DFT results

Q: What does HSE give for Y6Cr2InN3 [C2/m] (remark: not the ground state)?
A: The net spin moment is 0.7 μ_B/atom.

Experimentally, ZnMoO4 (wolframite, P2/c) at ambient pressure has a band gap of 3.22 eV.
Q: What does B1WC give for zinc molybdate [I4_1/a, tetragonal] (4 GPa)?
A: The calculated energy gap is 2.8 eV.

Task: estimate the r²SCAN result for Lu2OSeF2 [R-3m, rhombohedral] (+1% biaxial strain parallel to (11-20)).
Answer: E_strained − E_unstrained 1.819 meV per atom and average of the two in-plane principal stresses (tension taken as positive) 1.923 GPa

Task: estimate the GGA-PBEsol result for ordered Ba2Sb0.25As0.75 [Amm2, orthorhombic].
Answer: DOS within ~0.4 eV of EF 0.670 states/eV per atom, highest phonon frequency at q = 0 for the cell used in the calculation 132.6 1/cm and mixing energy relative to Ba2As and Ba2Sb in the I4/mmm structure 7.932 meV per atom

Task: estimate the HISS result for Rb2Zn2OSe2 [C2/m].
Answer: directionally averaged hole effective mass (harmonic mean) 0.638 m₀, Voigt–Reuss–Hill shear modulus 19.32 GPa, E_Hill 48.11 GPa, highest phonon frequency at q = 0 for the cell used in the calculation 678.3 1/cm, Hill-averaged Poisson ratio 0.245 and polycrystalline P-wave velocity 3.489 km s⁻¹

Task: estimate the GGA-PBEsol result for Sr2P2O7 [C2/m] (+1.12% shear strain between [001] and [010]) (remark: without LO-TO splitting).
Answer: maximum zone-center phonon frequency (no LO-TO splitting) 1075 1/cm

Task: estimate the PET-OMat-S (machine-learned potential) result for CsSnTeS2 [P1].
Answer: mean atomic volume 39 Å^3/atom

Task: estimate the r²SCAN result for W2CuCS2 [P3m1, trigonal].
Answer: mean atomic volume 14 Å^3/atom

Q: What does vdW-DF-C09 give for YZn3Sb3 [P6_3/mmc, hexagonal] (remark: doubtful: it includes the strain energy of another functional's geometry)?
A: The enthalpy of formation is -0.2 eV atom⁻¹.

Task: estimate the GGA-PBEsol result for CsCl-type ScRu.
Answer: bulk modulus B0 157 GPa

Q: What does r²SCAN give for PdCu3 [Pmm2]?
A: The enthalpy of formation is -0.1 eV atom⁻¹.

Task: estimate the GGA-PBEsol result for Zr5Ru3 [P4/mmm, tetragonal] (uniaxial strain ∥ [110]: -1.5%) (remark: without LO-TO splitting).
Answer: maximum zone-center phonon frequency (no LO-TO splitting) 247 1/cm